Simulation summary

Crystal & Space group & Functional & Result \\
\hline
LaNiRuSn₂ & P4/nmm & HSE06 & computed electronic band gap 0.0 eV \\
Ba₂S₃Sr & P3̄m1 & r2SCAN+D3(BJ) & hole effective mass (harmonic mean over directions) 0.589 m_e \\
Mo₂Nb₂V₃ & R3̄m & MACE-MPA-0 (machine-learned potential) & formation energy 0.0 eV atom⁻¹ \\
BaSrPbF6 & Imm2 & PET-OMat-S (machine-learned potential) & volume per atom 18 A^3/atom \\